Simulation summary

According to r²SCAN, a sheet of WReS4 (+2% uniaxial strain in its plane, at right angles to a shortest lattice vector, other dimensions held) has a density of states N(E) averaged over approximately EF ± 0.2 eV of 0.431 states/eV per atom.